First-principles data

PBEsol predicts that LaY3Pd4O10 in Pm has a total (electronic + ionic) dielectric constant of 19.0.